Simulation summary

Within PBEsol on rescaled r2SCAN geometries, a free-standing (11-20) slab, 0.65 nm thick, of MoP (molybdenum monophosphide) (space group P-6m2) (4-atomic-layer slab, ordered F adsorption on the top side at a coverage of 5.6 × 10¹⁴ atoms/cm², conduction along [1-100] at 300 K) (remark: not checked against measurements) is found to have a Sharvin conductance per unit width of 1.41 G₀/nm, a ballistic conductance per unit area of 0.170 ×10¹⁵ S/m², a ballistic conductance per unit area normalised by its bulk value of 0.274, an electrical conductivity normalized to the bulk value for the same constant relaxation time of 0.0640 and a ballistic conductance ratio G/G_clean (same crystallographic direction) of 0.436.
A free-standing (0001) slab, 0.52 nm thick, of Al₃Pd₂ (space group P-3m1) (atomic layers: 5, termination: Al on Pd (both faces), unrelaxed first interlayer spacing: 1.02 Å, temperature: 300 K, current direction: [11-20]) was studied in PBEsol + non-self-consistent spin-orbit coupling on rescaled r2SCAN geometries (remark: not checked against measurements), where its ballistic conductance per unit width at E − EF = -0.2 eV equals 5.66 G₀/nm, its ballistic conductance per unit width at E − EF = -0.1 eV equals 5.31 G₀/nm, its ballistic conductance per unit width at E − EF = +0.1 eV equals 3.99 G₀/nm and its ballistic conductance per unit width at E − EF = +0.2 eV equals 3.53 G₀/nm.